Calculated properties

crystal, space group, system, theory, result
NiGaCr4S8, No. 216, -, r2SCAN meta-GGA, calculated bandgap 0.66 eV
CsCl-type ruthenium monosilicide, -, at 600 K, r2SCAN meta-GGA, size of cubic forces relative to harmonic forces in per cent for classical thermal motion 21; percentage share of four-phonon interactions in the scattering of heat-conducting phonons 11; tunnelling contribution as a percentage of thermal conductivity 2